Simulation summary

Pd12In3Sn (P4/mmm) by r2SCAN => permittivity at 633 nm (ε1) -13, permittivity at 633 nm (ε2) 29
BaCu₂Si₂ (I4/mmm, No. 139) by r2SCAN => permittivity at 633 nm (ε1) 0.55, permittivity at 633 nm (ε2) 10
MoZn₁₃ (C2/m, No. 12) by r2SCAN => permittivity at 633 nm (ε1) 5.4, permittivity at 633 nm (ε2) 31
Sc₂FeNiC (P4/mmm, No. 123) by r2SCAN => permittivity at 633 nm (ε1) 3.3, permittivity at 633 nm (ε2) 15
MgZn₆Ga₁₂ (R-3, No. 148) by r2SCAN => permittivity at 633 nm (ε1) -38, permittivity at 633 nm (ε2) 26
PdAgAu₆ (Amm2, No. 38) by r2SCAN => permittivity at 633 nm (ε1) -9.0, permittivity at 633 nm (ε2) 10
Pd₅AuZn₄ (P4/mmm, No. 123) by r2SCAN => permittivity at 633 nm (ε1) -8.1, permittivity at 633 nm (ε2) 13
Fe₂Ga (P-62m, No. 189) by r2SCAN => permittivity at 633 nm (ε1) -3.0, permittivity at 633 nm (ε2) 18
WPt₆Cu₅ (Cmmm, No. 65) by r2SCAN => permittivity at 633 nm (ε1) -6.3, permittivity at 633 nm (ε2) 35
MgIn₉Ga₂ (P4/mmm, No. 123) by r2SCAN => permittivity at 633 nm (ε1) -44, permittivity at 633 nm (ε2) 17
Pd4AuAl (C2/m) by r2SCAN => permittivity at 633 nm (ε1) -8.5, permittivity at 633 nm (ε2) 16
Y₂Pd₂Cu₃ (C2/m, No. 12) by r2SCAN => permittivity at 633 nm (ε1) -8.4, permittivity at 633 nm (ε2) 12
Sc₂Ni₄Al₃ (Cmce, No. 64) by r2SCAN => permittivity at 633 nm (ε1) -5.4, permittivity at 633 nm (ε2) 18
MgHfCoIr (F-43m, No. 216) by r2SCAN => permittivity at 633 nm (ε1) 5.3, permittivity at 633 nm (ε2) 18
Y₃Pd₂Ge₄ (C2/m, No. 12) by r2SCAN => permittivity at 633 nm (ε1) -1.2, permittivity at 633 nm (ε2) 16
CuAg₂Zn₃ (Cmmm, No. 65) by r2SCAN => permittivity at 633 nm (ε1) -13, permittivity at 633 nm (ε2) 3.8
PdAgZn₄ (Cmmm, No. 65) by r2SCAN => permittivity at 633 nm (ε1) -16, permittivity at 633 nm (ε2) 12
La8SiAs3Te4 (R-3m) by r2SCAN+rVV10 => permittivity at 633 nm (ε1) 6.4, permittivity at 633 nm (ε2) 3.7
Hf₂Ta₂C₃ (C2/m, No. 12) by r2SCAN => permittivity at 633 nm (ε1) 3.1, permittivity at 633 nm (ε2) 16
Hg₂InSe (C2/m, No. 12) by r2SCAN+rVV10 => permittivity at 633 nm (ε1) 11, permittivity at 633 nm (ε2) 18
Ca₂PtCu (Amm2, No. 38) by r2SCAN => permittivity at 633 nm (ε1) -1.8, permittivity at 633 nm (ε2) 13
Y3Cu2Al (P4/mmm) by r2SCAN => permittivity at 633 nm (ε1) -1.0, permittivity at 633 nm (ε2) 18
CuRhO3 (Cmmm) by r2SCAN+U => permittivity at 633 nm (ε1) 4.3, permittivity at 633 nm (ε2) 6.6
Ca₂Pt₃Zn (R-3m, No. 166) by r2SCAN => permittivity at 633 nm (ε1) -0.16, permittivity at 633 nm (ε2) 17
MgPdPtGa (F-43m, No. 216) by r2SCAN => permittivity at 633 nm (ε1) -8.1, permittivity at 633 nm (ε2) 6.0
Y5CuAu4 (P4/mmm) by r2SCAN => permittivity at 633 nm (ε1) -3.4, permittivity at 633 nm (ε2) 5.2
Ba2In2Bi2Sb (C2/m) by r2SCAN+rVV10 => permittivity at 633 nm (ε1) 2.3, permittivity at 633 nm (ε2) 12
HfZr₃Cu₂ (P4/mmm, No. 123) by r2SCAN => permittivity at 633 nm (ε1) -5.5, permittivity at 633 nm (ε2) 19
Ti₅ZnAl₂ (I4/mmm, No. 139) by r2SCAN => permittivity at 633 nm (ε1) -2.2, permittivity at 633 nm (ε2) 18
YIn2Sn2 (Cmcm) by r2SCAN => permittivity at 633 nm (ε1) -19, permittivity at 633 nm (ε2) 25
La₃Mg₃AuTl₂ (P-62m, No. 189) by r2SCAN => permittivity at 633 nm (ε1) -5.5, permittivity at 633 nm (ε2) 22
MgZr₄Zn₃ (P4/mmm, No. 123) by r2SCAN => permittivity at 633 nm (ε1) 5.9, permittivity at 633 nm (ε2) 27